{"formula": "N diffusion along the (11-24)[1-100] symmetric tilt grain boundary in hcp Ru", "xc": "DFT (r2SCAN)", "remark": "this method missed its lab check", "segregation energy from its most stable site in bulk Ru (negative if bound) [eV]": -1.80}